{"formula": "Au3In2Sn", "sg": "P21/m", "xc": "PBEsol", "volume [Å^3/atom]": 21.4}